Calculated properties

r2SCAN run on K2U3O20I4 (P-1, No. 2) finished: electron m* (∥ a) = 13 mₑ
r2SCAN run on KTP-type KSnO5P finished: electron effective mass along [001] = 0.44 mₑ, electron effective mass along b = 0.48 mₑ, electron m* (∥ a) = 0.53 mₑ
r2SCAN+rVV10 run on HgRb6S4 (P63mc, No. 186) finished: in-plane electron effective mass m*_ab = 0.36 mₑ, electron effective mass along [001] = 0.43 mₑ
r2SCAN run on ScO3H3 (R-3, No. 148) finished: in-plane electron effective mass m*_ab = 3.0 mₑ, electron effective mass along [001] = 3.1 mₑ
r2SCAN+rVV10 run on CeSeCl (P21/c, No. 14) finished: electron effective mass m_e* at 12° to [10−1] = 17 mₑ, electron effective mass m_e* at 14° to [101] = 32 mₑ
r2SCAN run on YLiKF5 (P21/c, No. 14) finished: electron effective mass along b = 0.65 mₑ, electron effective mass m_e* at 4° to [101] = 0.67 mₑ, electron effective mass m_e* at 3° to [10−1] = 0.72 mₑ
r2SCAN run on Cu5O8Se2Cl2 (P21/c, No. 14) finished: electron effective mass along b = 11 mₑ, electron effective mass in a direction tilted 5 degrees from the c axis = 12 mₑ
r2SCAN run on BiRh2Ti2Sb (Pm, No. 6) finished: electron effective mass m_e* at 2° to [101] = 0.79 mₑ, electron mass transverse to that direction = 0.88 mₑ
r2SCAN+U run on ScMnKF6 (P-31c, No. 163) finished: in-plane electron effective mass m*_ab = 0.73 mₑ, electron effective mass along [001] = 0.92 mₑ
r2SCAN+rVV10 run on InCa2NaCl8 (P2/m, No. 10) finished: electron effective mass m_e* at 19° to [101] = 0.84 mₑ, electron effective mass m_e* at 22° to [10−1] = 1.5 mₑ, electron effective mass along b = 1.7 mₑ
r2SCAN+rVV10 run on Hg3Rb4Cl10 (I4/mmm, No. 139) finished: in-plane electron effective mass m*_ab = 0.26 mₑ, electron effective mass along [001] = 2.2 mₑ
r2SCAN+rVV10 run on C17H14N4OS (P-1, No. 2) finished: m_e* (20° from c*) = 2.0 mₑ, electron effective mass m_e* at 18° to [110] = 3.7 mₑ, electron effective mass m_e* at 17° to [1−11] = 45 mₑ
r2SCAN run on Mg2MnGaN4 (Pmn21) finished: electron m* (∥ a) = 0.47 mₑ, electron effective mass along b = 2.3 mₑ, electron effective mass along [001] = 4.4 mₑ
r2SCAN run on Cu3O6S (P21, No. 4) finished: electron effective mass along b = 1.1 mₑ
r2SCAN run on Pa2MnBiO8 (I-4, No. 82) finished: in-plane electron effective mass m*_ab = 6.5 mₑ, electron effective mass along [001] = 24 mₑ
r2SCAN+U run on Sn2Cr3Mn3O16 (Cm, No. 8) finished: electron effective mass along b = 8.0 mₑ, m_e* at 2° from the (100) plane normal = 13 mₑ